Calculated properties

| formula | symmetry | case | functional | remark | result |
|---|---|---|---|---|---|
| hydroxylated (0001) surface of α-Al2O3 with a bridging OH density of 15.3 nm⁻² | - | Fe atom (in C4FeO4; bonded to 4 C, and to O of the surface) of the adsorbed product of the step Fe(CO)5 → Fe(CO)4* + CO, 0.73 nm⁻² coverage | r2SCAN on r2SCAN+rVV10 geometries | the product may have lower forms | Bader charge of Fe (ground state) 0.81 e |
| W | Pm-3n, cubic | Fe diffusing by the vacancy mechanism, substituting for W, as a complex with a vacant W site | r²SCAN | - | Bader charge of Fe (in the lowest state) -0.17 e; magnetic moment of Fe (in the lowest state) 2.43 μB; relaxation volume (in the lowest state) -10.9 Å³; shortest Fe-W distance (in the lowest state) 2.69 Å |
| (101) face of alpha-cristobalite SiO2 carrying 4.9 hydroxyls per square nanometre as single silanols | - | Fe atom (in C8H17FeN2; bonded to 2 N, and to 2 O of the surface) of the adsorbed product of the step O-H* + Fe(iPr-amd)2 → O-Fe(iPr-amd)* + HiPr-amd (iPr-amd = N,N'-diisopropylacetamidinato), 0.61 nm⁻² coverage | r2SCAN on r2SCAN+rVV10 geometries | the product may have lower forms | Bader charge of Fe (ground state) 1.34 e; local spin moment of Fe (ground state) 3.51 μB |
| RuSi | Pm-3m, cubic | Fe-for-Ru substitution | r²SCAN | - | Bader charge of Fe -0.19 e; magnetic moment of Fe 0 μB; relaxation volume -3.7 Å³; shortest Fe-Si distance 2.47 Å; shortest Fe-Ru distance 2.89 Å |